Simulation summary

We ran DFT (r2SCAN) on the fcc Ir Σ3(112)[1-10] symmetric tilt GB with P solute (areal solute density 1.38 atoms/nm²) (remark: this method missed its lab check) and found that its segregation energy at the most stable site, relative to the most stable site in bulk Ir (negative = bound) is -1.37 eV.